Calculated properties

compound & method & remark & Cahill-Pohl minimum thermal conductivity at 300 K [W/(m K)] & Cahill-Pohl minimum thermal conductivity at high temperature [W/(m K)] & longitudinal speed of sound [km/s] & transverse speed of sound [km/s] \\
\hline
a-SiNH (atomic ratio Si:N:H = 42:35:23, ρ = 2.465 g/cm³) & r²SCAN+rVV10 & a learned potential made the glass & 1.5 & 2.0 & 8.41 & 4.85 \\
a-Si$_{0.93}$O$_{0.07}$ (ρ = 2.376 g/cm³) & r²SCAN+rVV10 & a learned potential made the glass & 1.1 & 1.3 & 7.62 & 4.39 \\
amorphous Si66H34 at 2.067 g/cm³ & r²SCAN+rVV10 & a learned potential made the glass & 1.1 & 1.3 & 6.77 & 3.86 \\
a-S$_{0.38}$Ge$_{0.32}$Te$_{0.3}$ & r²SCAN+rVV10 & a learned potential made the glass; its conductivities tend to be high & 0.31 & 0.32 & 2.58 & 1.46 \\